Within PET-OMat-S (machine-learned potential), WPCl (P-6m2) (remark: doubtful: it includes the strain energy of another functional's geometry) is found to have a ΔHf of 0.0 eV/atom.
Within LDA, W3Mo5N8 (Pm) is found to have a ΔHf of -0.7 eV/atom.
Within PBEsol, GaScY₂N₄ (R3m) is found to have a ΔHf of -1.4 eV/atom.
bismuth manganite (C2/m) was studied in r²SCAN+rVV10 (remark: doubtful: it includes the strain energy of another functional's geometry), where its ΔHf equals -1.6 eV/atom.
indium vanadate (Cmmm) was studied in PBEsol, where its ΔHf equals -1.9 eV/atom.
A two-dimensional structure of WSSe was studied in LDA, where its ΔHf equals -0.8 eV/atom.
Within SevenNet-l3i5 (machine-learned potential), IrOsGe (P4/nmm) is found to have a ΔHf of 0.1 eV/atom.
Na₆CTe (P-6m2) was studied in PBE, where its ΔHf equals 0.2 eV/atom.
GeSi3O8 (C2/m) was studied in SevenNet-0 (machine-learned potential), where its ΔHf equals -2.4 eV/atom.
Within SevenNet-0 (machine-learned potential), Tl₂Cs₂Br₃Cl₃ (Fmm2) is found to have a ΔHf of -1.3 eV/atom.
Within r2SCAN, TiSi3O8 (P3) is found to have a ΔHf of -3.1 eV/atom.
Au₇LiO₄ (C2/m) was studied in MACE-MPA-0 (machine-learned potential), where its ΔHf equals -0.3 eV/atom.
CuAgClBr (P3m1) was studied in PBEsol, where its ΔHf equals -0.4 eV/atom.
Within PBEsol, AlLu₂ScO₆ (P-6m2) (remark: doubtful: it includes the strain energy of another functional's geometry) is found to have a ΔHf of -3.4 eV/atom.
Ag₂CsI₃ (Cmcm) was studied in PBEsol, where its ΔHf equals -0.8 eV/atom.
AuIn₃P₄ (Pmmm) was studied in SCAN (remark: doubtful: it includes the strain energy of another functional's geometry), where its ΔHf equals 0.3 eV/atom.